| Formula | Space group | Case | Functional | Result |
|---|---|---|---|---|
| tetragonal NiFeYBaO5 | P4mm | - | r2SCAN | density of states within about 0.2 eV of the Fermi energy 0.146 states/eV per atom; electron spin polarization in an energy window around EF -36.76 %; maximum spin magnetic moment on a single atom 4.018 μB |
| orthorhombic PtU | Cmcm | biaxially strained by +2.4% in the (001) plane | LDA | density of states within about 0.2 eV of the Fermi energy 2.517 states/eV per atom; average vF 1.246 10⁵ m/s; electron spin polarization in an energy window around EF 11.64 % |
| monoclinic CdAsI | P2_1/m | biaxially strained by +3% in the (001) plane | r2SCAN+D3(BJ) | density of states within about 0.2 eV of the Fermi energy 0.198 states/eV per atom; strain energy per atom 8.086 meV atom⁻¹; avg. in-plane stress (+ = tension) 1.232 GPa |
| tetragonal Co2EuSb2 | I4/mmm | - | PBEsol | density of states within about 0.2 eV of the Fermi energy 1.321 states/eV per atom; electron spin polarization in an energy window around EF 58.50 %; maximum spin magnetic moment on a single atom 6.524 μB |
| hexagonal Ni3Hf3Ge2Si | P-62m | (10-10) biaxial strain, ε∥ = +3.6%, ε⊥ = 0 | MS-B86bl | density of states within about 0.2 eV of the Fermi energy 0.490 states/eV per atom |
| Zr4P | Pm-3m | - | HSE06 | density of states within about 0.2 eV of the Fermi energy 0.866 states/eV per atom |
| monoclinic Sn2Si2SbPAs2 | C2 | - | r2SCAN | density of states within about 0.2 eV of the Fermi energy 0.133 states/eV per atom |
| orthorhombic AuPdV | Pmmm | - | SCAN | density of states within about 0.2 eV of the Fermi energy 0.681 states/eV per atom |
| ZrVW | Imma | +1.2% uniaxial strain along [001] | r2SCAN | density of states within about 0.2 eV of the Fermi energy 1.199 states/eV per atom; strain energy per atom 0.782 meV atom⁻¹; uniaxial normal stress (compression negative) 1.376 GPa |
| trigonal Ga2Pd4Mg3 | P-3m1 | biaxially strained by -2.4% in the (0001) plane | r2SCAN+SOC | density of states within about 0.2 eV of the Fermi energy 0.344 states/eV per atom; avg. in-plane stress (+ = tension) -6.457 GPa |
| SiTe | Imma | - | rev-vdW-DF2 | density of states within about 0.2 eV of the Fermi energy 0.180 states/eV per atom; average vF 3.628 10⁵ m/s |
| W2Mn3Co | R-3m | on the lattice of Nb2Mn3Co | r2SCAN | density of states within about 0.2 eV of the Fermi energy 1.043 states/eV per atom |
| Ir3CuAl6 | P3m1 | +2% biaxial strain in the (0001) plane, other dimensions held | PBEsol | density of states within about 0.2 eV of the Fermi energy 0.432 states/eV per atom; strain energy per atom 13.07 meV atom⁻¹; avg. in-plane stress (+ = tension) 6.662 GPa |
| Au3InSnBi | R3 | - | OFR2 | density of states within about 0.2 eV of the Fermi energy 0.415 states/eV per atom |
| orthorhombic Ge2C3 | Imma | - | rVV10 | density of states within about 0.2 eV of the Fermi energy 0.266 states/eV per atom |
| hexagonal vanadium(IV) sulfide | P-6m2 | - | r2SCAN+SOC | density of states within about 0.2 eV of the Fermi energy 0.155 states/eV per atom; maximum spin magnetic moment on a single atom 1.006 μB; largest single-atom μ_orb (magnitude) 0.007 μB |